With r²SCAN with HSE06's shift, we obtain for amorphous Si80K20 oxide (remark: a learned potential made the glass) a computed Tauc gap of 6.61 eV and a refractive index at 633 nm of 1.478.

With r²SCAN+rVV10, we obtain for a-B36C24Si22N18 (2.424 g/cc) (remark: a learned potential made the glass) a Young's modulus of 221 GPa, a mean bond length of 1.732 Å, a formation energy of -0.174 eV/atom and a pressure of -3.0 GPa.